{"compound": "the gas-phase dissociative electron attachment e⁻ + SiFClI2 → SiFI2 + Cl⁻", "method": "ωB97M-V//ωB97X-D3(BJ)", "remark": "not checked against measurements", "thermodynamic threshold energy at 0 K [eV]": 1.01}
{"compound": "alpha-aluminum oxide", "system": "Cu at an interstitial site", "method": "DD-RSH-CAM", "shortest Cu–O bond length, q = +3 [Å]": 1.89, "shortest Cu–O bond length, q = +2 [Å]": 1.91, "shortest Cu–O bond length, q = +1 [Å]": 2.03, "shortest Cu–O bond length, q = -1 [Å]": 2.07}
{"compound": "non-crystalline InGaZnO₄ formed by cooling at 3 kelvin per picosecond", "system": "O atom (bonded to 2 In and 1 Ga; 1.77 Å from the defect) at interstitial H (charge +1; as a hydroxyl; nearest metals In at 2.3 Å, Zn at 2.4 Å, Zn at 2.4 Å, Ga at 2.7 Å and In at 2.8 Å)", "method": "LAK on r²SCAN geometries", "remark": "such values missed their lab check; a learned potential made the glass; includes a lasting rearrangement of the glass", "C_Q(¹⁷O) [MHz]": -4.40}
{"compound": "gas-phase dissociative ionization e⁻ + Ru(CO)3(NMe3) → Ru(CO)2(NMe3) + CO⁺ + 2 e⁻", "method": "B2GP-PLYP-D3(BJ)//ωB97X-D3(BJ)", "remark": "not checked against measurements", "thermodynamic threshold energy at 0 K [eV]": 15.77}
{"compound": "hafnia", "system": "knocked-on oxygen atom, monoclinic baddeleyite, a < b < c, β = 99°, PKA coordinated by 4 Hf, 192-atom supercell at 0 K, recoil direction about 3° from [1̄00] and 43° from the direction to a bonded neighbor, impact parameter 1.2 Å to the O atom 2.2 Å ahead, single trajectory at a PKA energy of 20.6 eV", "method": "RPBE on r²SCAN geometries", "remark": "not checked against measurements", "stored energy of the relaxed damage [eV]": 5.07}
{"compound": "clean (111) surface of copper", "system": "reaction HfCp(NMe2)3 → Hf(C5H5)(NMe2)2* + NMe2* (HfCp(NMe2)3 = (cyclopentadienyl)tris(dimethylamido)hafnium) at a full inhibitor layer of 1-octanethiol (bound by OctSH → C8H17S* + ½ H2; 6.1 per nm²), less one molecule per cell,, slab cell with a surface area of 1.48 nm²", "method": "optB88-vdW//r²SCAN+rVV10", "remark": "not checked against measurements; a lower path may exist; a surface atom is drawn up, over an unknown barrier; an inhibitor lifts off the surface, over an unknown barrier; from a constrained structure, not a true saddle; includes a rearrangement of the surface; the inhibitors move aside, over an unknown barrier", "ETS relative to the separated reactants [eV]": 6.07, "activation energy from the adsorbed state [eV]": 6.88, "transition-state energy difference between the inhibited and uninhibited surfaces (inhibited − uninhibited, each at its best site) [eV]": 6.47}
{"compound": "amorphous Si₃N₄ with 4.3 × 10¹⁴ F/cm² and 4.3 × 10¹⁴ NH/cm²", "system": "reaction N-H* + Ru(tmm)(CO)3 → N-Ru(CO)3(tmm·H)* (Ru(tmm)(CO)3 = tricarbonyl(trimethylenemethane)ruthenium), 1.16 nm² supercell, gas pressure 10 Pa", "method": "transition-state theory on rev-vdW-DF2//r²SCAN+rVV10", "remark": "this method missed its lab check on sticking probabilities; its edge-sharing tetrahedra may be unusually reactive; one patch of a glass that a learned potential made; the saddle may be that of another motion; the slab has a lower form", "Arrhenius activation energy of the reaction from the adsorbed state at 250 °C [eV]": 1.38, "common logarithm of the forward reaction rate coefficient (per second, from the adsorbed state) at 250 °C": -0.8, "lg(k_rev/s⁻¹), T = 250 °C": 2.8, "log₁₀ of the forward reaction rate per surface site (s⁻¹) at 250 °C, back reaction ignored": -9.1}
{"compound": "Cl in place of one Co atom 3.8 Å below the Co/Si-terminated CoSi2(110) surface", "method": "r²SCAN+rVV10 on rescaled rev-vdW-DF2 geometries", "remark": "the same calculation in rev-vdW-DF2 missed its lab check on pure metals", "substitutional defect formation energy E_f (Cl source: gaseous HCl − ½ H₂, Co sink: ferromagnetic solid Co) [eV]": 3.91}
{"compound": "TlPt₅As", "space_group": "P4/mmm, No. 123", "system": "r2SCAN-relaxed structure", "method": "r²SCAN + spin-orbit coupling", "vF (Fermi-surface average) [×10⁵ m/s]": 6.44}
{"compound": "bare W(110)", "system": "pyridine adsorbed, 1.13 nm² cell", "method": "r²SCAN+rVV10", "molecular E_ads, negative for exothermic adsorption [eV]": -3.34}
{"compound": "zinc-blende GeSi", "space_group": "F-43m", "system": "Hf on Ge's site, ordered model, neutral, Hf relaxed off the site, 1e20 defects/cm³, 300 K, relaxation-time approximation", "method": "r²SCAN + T-matrix and Boltzmann transport", "remark": "this method missed its lab check; the real, disordered material conducts heat much less well", "frequency at which the cumulative κL reaches 50% of its total [THz]": 1.7, "Λph at 50% cumulative κph [nm]": 92}
{"compound": "amorphous In-Ga-Zn-O (In:Ga:Zn = 1:3:6)", "system": "O atom (bonded to 2 Ga and 2 Zn; 2.74 Å from the defect) at an O vacancy (charge 0; the missing O was bonded to 1 In, 1 Ga and 2 Zn; nearest metals Ga at 1.7 Å, Zn at 1.7 Å, Zn at 1.9 Å, In at 2.8 Å and Ga at 3.5 Å)", "method": "LAK on r²SCAN geometries", "remark": "such values missed their lab check; a learned potential made the glass; the sign means little, as η is near 1", "C_Q(¹⁷O) [MHz]": -2.41}
{"compound": "isolated Ru adatom on 1 ML pseudomorphic Ir/Ru(0001)", "method": "RPBE", "remark": "the same calculation in r2SCAN+rVV10 missed its lab check on metal adatoms; functionals disagree on its spin; the added element's arrangement is assumed", "E_ads (vs. isolated atom, negative = bound) [eV]": -4.298}
{"compound": "diamond cubic Si", "space_group": "Fd-3m", "system": "Te on Si's site next to a vacancy of Si, net spin 1 μB at charge +1 and 2 μB at charge 0", "method": "r²SCAN + one-dimensional multiphonon theory with HSE06 coupling", "remark": "the spin is unsure; the carrier changes its orbital on the way; from an extrapolated curve; other routes probably dominate; such values missed their lab check badly, and real capture can be far faster", "electron trapping cross-section at 300 K, direct multiphonon mechanism, trap charge +1 before capture [cm²]": 2.4e-16}
{"compound": "O vacancy in amorphous In–Ga–Zn–O with a cation ratio In:Ga:Zn of 4:1:1", "system": "realization no. 2 of the 174-atom cell", "method": "HSE06 (relaxed in HSE06)", "remark": "a learned potential made the glass; not checked against measurements; the RPA puts such levels lower in energy; corrected for the glass's own relaxation", "(+2/0) charge transition level below the conduction band minimum, between the most stable site of each charge state [eV]": -0.32}
{"compound": "isolated system of one neutral barium atom and one neutral iridium atom", "system": "lowest electronic state found, head-on collision, vs. center-of-mass energy", "method": "scalar-relativistic MP2", "remark": "not checked against measurements; lacks spin-orbit coupling, which matters here; far from CCSD(T), as second order isn't enough", "minimum approach distance at an energy of 1 eV [Å]": 1.815, "minimum approach distance at an energy of 3 eV [Å]": 1.765, "minimum approach distance at an energy of 10 eV [Å]": 1.653}
{"compound": "(2,4-dimethylpentadienyl)(ethylcyclopentadienyl)ruthenium adsorbed on amorphous SiO2 with 2.1 OSiMe3 and 2.1 OH per nm²", "system": "molecularly adsorbed at 0.69 per nm²", "method": "r²SCAN+rVV10", "remark": "distant slab atoms move, so it may depend on the cell's size; one small patch, and a learned potential made the glass; the surface is metastable, as it has a lower form", "net charge of the adsorbed species by Bader partitioning [e]": 0.04, "change in vacuum level on adsorption [eV]": -0.57}
{"compound": "gaseous Ge(SH)2", "system": "name: bis(sulfanyl)germanium", "method": "ωB97M-V//ωB97X-D3(BJ)", "S 3p AO contribution to the ionized MO (vertical ionization) [%]": 44, "Ge 4p AO contribution to the ionized MO (vertical ionization) [%]": 29, "Ge 4s AO contribution to the ionized MO (vertical ionization) [%]": 23, "root-mean-square (RMS) radius of the orbital from which the electron is removed in vertical ionization [Å]": 2.1}
{"compound": "gas-phase electron-impact dissociative ionization TaI₂ + e⁻ → I⁺ + TaI + 2e⁻", "method": "B2GP-PLYP-D3(BJ)//ωB97X-D3(BJ)", "remark": "not checked against measurements; includes a large, rough spin-orbit shift; a ground state's spin is unsure", "thermodynamic threshold energy at 0 K [eV]": 14.43}
{"compound": "reactant complex of the gas-phase oxidative addition Rh(acac) + NH3 → RhH(acac)(NH2)", "system": "triplet; acac: acetylacetonate", "method": "ωB97X-D3(BJ)", "remark": "a ground state's spin is unsure", "entropy relative to the separated reactants at 298 K and 1 bar [J/(mol K)]": -135.2}
{"compound": "aqueous reaction Si(NH2)3(NHSi(OH)3) + H3PO4 → Si(NH2)3(OP(O)(OH)2) + Si(OH)3(NH2)", "system": "solutes in molecular (undissociated) form, 1 M in pure water, implicit solvation only", "method": "DLPNO-CCSD(T)/CBS//B3LYP-D4 plus ωB97M-V/SMD solvation", "remark": "checked against only a few measurements", "Gibbs free energy of reaction at 25 °C [kJ mol⁻¹]": -73.1}
{"compound": "Y-substituted wurtzite Al₀.₇₅Sc₀.₂₅N (8.33% cation-site substitution)", "system": "(0001) growth plane, -3% biaxial strain, disorder represented by a single quasi-random Al₃₂Sc₁₂Y₄N₄₈ supercell", "method": "DFT-r2SCAN", "remark": "not checked against measurements", "lattice constant a [Å]": 3.188, "c [Å]": 5.206}
{"compound": "amorphous HfO2 and amorphous SiO2 between TiN(001) electrodes with 1.7 more O per nm²", "system": "Ti atom (bonded to 1 O at 2.02 Å and 5 N at 2.03 to 2.22 Å; bonded to the added O; in the electrode's outer plane against the amorphous HfO2) at interstitial O (2.0 Å into the amorphous HfO2 from the electrode's outer plane) in a stack", "method": "LAK ΔSCF on r²SCAN geometries", "remark": "atoms' shifts narrowly missed their lab check; one small model of the interface; includes a wider rearrangement of the stack; atoms move off their sites", "BE(Ti 2p3/2) from the Fermi level after calibration against a single measured line [eV]": 455.56, "Ti 2p core-level shift relative to the mean binding energy inside the defect-free electrode [eV]": 0.56}
{"compound": "cleavage of nitrogen from surface-bound CH₃C(CH₂)(CH₃)N, with CH₃C(CH₂)CH₃ and N both staying adsorbed, on TaSi₂(101̄2) terminated by silicon", "method": "rev-vdW-DF2", "remark": "this method missed its lab check; the surface itself rearranges; the barrier may be far too high, as the path may not begin at the reactant's lowest pose", "Ea from the adsorbed reactant [eV]": 0.80}
{"compound": "amorphous SiC:H with a hydrogen content of 42 at.% (simulation cell Si₄₀C₄₄H₆₀)", "system": "reaction Si-CH3 + HF → Si-F + CH4 of one molecule with one Si-CH3 bond, at one 1.88 Å bond picked for a low transition state, with the attacked Si bonded to 2 C and 2 Si, and the leaving C to 3 H and 1 Si at angles of 108°, 109° and 114° to the bond", "method": "rev-vdW-DF2 on r²SCAN+rVV10 geometries", "remark": "barely checked against measurements; the glass is a bond-switching model; probably about 0.2 eV too low, to judge by coupled cluster on molecules", "transition-state energy relative to the gas-phase molecule and pristine glass [eV]": 1.17, "E_act with respect to the molecule's most favorable state next to the bond [eV]": 1.27}
{"compound": "a-Ta₂O₅ (4.7 OH/nm²)", "system": "reaction O-H* + MoO2Cl2 → O-MoOCl2(OH)*, slab cell with a surface area of 1.27 nm²", "method": "optB88-vdW//r²SCAN+rVV10", "remark": "r2SCAN+rVV10 missed its lab check on barriers; a lower path may exist; a proton moves first, over the path's highest saddle; one patch of a glass that a learned potential made; other bonds change too; the slab has a lower form", "transition-state energy (relative to the separated reactants, after a proton's move) [eV]": -1.54}
{"compound": "layered hexagonal (held flat) GaN with Sc on 25% of the cation sites", "system": "stress-free, one quasi-random Ga36Sc12N48 cell", "method": "DFT (LDA)", "lattice constant a [Å]": 3.388, "c [Å]": 4.524}
{"compound": "amorphous In-Ga-Zn oxide (In:Ga:Zn = 2:2:1)", "system": "O atom (neighbours Ga at 1.84 Å (which has 4 O), In at 2.20 Å (6 O), In at 2.32 Å (6 O), In at 2.40 Å (5 O)), defect-free, quenched sample 3, 1 eV broadening, energy scale calibrated to ZnO's measured peak", "method": "r²SCAN with half a core hole", "remark": "not checked against measurements; a learned potential made the glass", "X-ray absorption cross-section σ at O K-edge peak 1 of 3 [Mb]": 1.11, "absolute height of the 2nd of 3 peaks in the oxygen K-edge absorption spectrum [Mb]": 1.32, "O K-edge absorption cross section at the 3rd of 3 peaks [Mb]": 0.38}
{"compound": "water attack facilitated by H₃PO₄(aq) on the SiN_x model cluster Si(NH₂)(OH)₂-N(SiH₃)₂ with rupture of the Si–N bond", "system": "3 added explicit waters, c(etchant) = 1 mol/L, along the associative path", "method": "ωB97M-V/SMD//B3LYP-D4", "remark": "this method missed its lab check; the change with temperature is unreliable; ωB97M-V's Si-N barriers are far below those from measured etch rates", "ΔG‡(80 °C, largest rise from reactants or any earlier minimum) [kJ mol⁻¹]": 32.1, "log10(k_Eyring/s⁻¹) per bond at 80 °C with 1 mol/L etchant": 8.1, "ΔG‡(160 °C, largest rise from reactants or any earlier minimum) [kJ mol⁻¹]": 49.7, "log10(k_Eyring/s⁻¹) per bond at 160 °C with 1 mol/L etchant": 7.0}
{"compound": "loss of H⁺ from gas-phase AlH₂(OH)⁺ leaving neutral AlH(OH)", "method": "ωB97M-V//ωB97X-D3(BJ)", "remark": "not checked against measurements", "0 K dissociation energy [eV]": 6.68}
{"compound": "tungsten carbide", "space_group": "P6̄m2, No. 187", "system": "freestanding 1.75-nm-thick (112̄0)-oriented thin film, 12 monolayers", "method": "RPBE on rescaled r²SCAN geometries", "remark": "this method missed its lab check on elements' work functions", "workfunction ϕ [eV]": 4.48}
{"compound": "reaction TiCp2* + H* → Ti(Cp)* + CpH* on N/Ti-terminated TiN(100)", "method": "r²SCAN+rVV10//rev-vdW-DF2", "remark": "this method puts whole depositions too far uphill", "ΔrE for separately adsorbed species [eV]": 0.72}